Calculated properties

Task: estimate the r²SCAN result for TiSi(010)/Si(110) contact with Te dopant atoms on interfacial Si sites (1.59×10¹⁴/cm²) (remark: an idealized interface; this method failed its lab check).
Answer: ΔSBH for electrons (doped − undoped) -0.12 eV

Task: estimate the r2SCAN+rVV10 result for P63mc CdSe(10-10) on P-421m BaS3(100).
Answer: work of separation 0.94 J/m^2, shortest interatomic distance across the interface 2.56 Å and interfacial dipole 0.39 eV

Task: estimate the HSE06 with spin–orbit coupling result for the Hg<sub>0.3125</sub>Mg<sub>0.6875</sub>S<sub>0.625</sub>Te<sub>0.375</sub>–Al<sub>0.375</sub>Ga<sub>0.625</sub>Sb heterointerface, pseudomorphic on GaSb(110).
Answer: valence band offset E<sub>v</sub>(first layer) − E<sub>v</sub>(second layer) -1.269 eV, calculated band gap of the first layer 1.511 eV and calculated band gap of the second layer 1.047 eV

Task: estimate the HSE06 result for a tetragonal MgSiAs<sub>2</sub>(110)/tetragonal AgAlSe<sub>2</sub>(110) heterostructure, fit 2 (remark: this method missed its lab check).
Answer: valence band offset E<sub>v</sub>(film) − E<sub>v</sub>(substrate) 0.65 eV and conduction band offset E<sub>c</sub>(film) − E<sub>c</sub>(substrate) 0.09 eV